First-principles data

At the transition-state theory on optB88-vdW//r2SCAN+rVV10 level, tetrakis(tert-butoxo)hafnium adsorbed on a full inhibitor layer of butylphosphonic acid (bound by BuPO3H2 → PC4H10O3* + ½ H2; 5.4 per nm²) on Cu (111), bare (1.48 nm² cell) (remark: not checked against measurements; with estimated vibrations) shows a lg(k_des/s⁻¹), molecular desorption, T = 150 °C of 11.2. According to transition-state theory on r2SCAN+rVV10 (no better than guessing on published processes), the initial uptake of bis(cyclopentadienyl)dihydridomolybdenum after the inhibitor butanethiol (100 Pa; a layer with a one-molecule gap in each cell wherever it stays) on bare (100) face of TiN vs. amorphous SiO₂ with 4.1 OH per nm² (precursor at 10 Pa) (remark: this method missed its lab check on sticking probabilities; first steps on ideal surfaces, not a film's selectivity; one patch of a glass that a learned potential made; the limits are for a further step that takes 1 s or no time; the slab has a lower form; this approach missed its lab check on selectivity; uptake on SiO2 may be too high; uptake on TiN(100) is rough) has a lower limit of the base-10 logarithm of the rate of uptake on TiN(100) relative to that on SiO₂ at 150 °C of -42.0, a lower limit of the base-10 logarithm of the rate of uptake on TiN(100) relative to that on SiO₂ at 250 °C of -30.2, a lower limit of the base-10 logarithm of the rate of uptake on TiN(100) relative to that on SiO₂ at 350 °C of -23.6, an upper estimate of the log10 relative uptake rate, TiN (100) versus SiO₂, at 150 °C of -24.4, an upper estimate of the log10 relative uptake rate, TiN (100) versus SiO₂, at 250 °C of -19.8 and an upper estimate of the log10 relative uptake rate, TiN (100) versus SiO₂, at 350 °C of -16.7. At the rev-vdW-DF2 level, Ag grown pseudomorphically on monolayer WS₂ (remark: the same calculation in r2SCAN+rVV10 missed its lab check on wetting) shows a differential formation energy per atom of monolayer 1, unstrained bulk metal reference (wetting if negative) of 0.83 eV, a per-atom energy of added monolayer 2 with the unstrained bulk metal as zero of 0.16 eV, a per-atom energy of added monolayer 3 with the unstrained bulk metal as zero of 0.03 eV, a surface energy change Δγ at 1 ML, with the film metal referenced to its bulk of 1.52 J m⁻² and an E_b(1 ML) = (E_slab + N E_atom − E_ML/slab)/N of 1.94 eV. At the hybrid DFT (HSE06) level, a substitutional Cu atom in cubic diamond (carbon) (net spin 2 μB at charge +1 and 3 μB at charge 0) (remark: the spin is unsure) shows a charge-state transition level (+/0) referenced to the VBM of 0.83 eV and a charge-state transition level (+/0) under the CBM of 4.46 eV.